DFT results

- Ga4SnO8 [C2/m]: HSE06 with spin-orbit coupling where it matters, over all directions electron effective mass m* 0.29 mₑ